{"compound": "Ba6In2O", "space_group": "P21/c", "method": "r2SCAN", "ωp [eV]": 1.78, "rms electron group velocity at EF [×10⁵ m/s]": 2.43, "ρλ [×10⁻¹⁶ Ω m²]": 41.1, "lowest Drude plasma frequency [eV]": 1.71, "maximum plasma energy ħω_p [eV]": 1.82, "ρ0λ along the best axis [×10⁻¹⁶ Ω m²]": 38.8}